Q: What does DFT (r2SCAN) give for an In atom (bonded to 6 O at 2.12 to 2.32 Å) in a-InGaZnO4 model prepared by cooling at 270 K/ps (defect-free, quenched sample 7) (remark: such values missed their lab check, which had only other elements; a learned potential made the glass)?
A: The ¹¹⁵In NMR quadrupolar coupling parameter C_Q is 213 MHz and the quadrupole asymmetry parameter η is 0.67.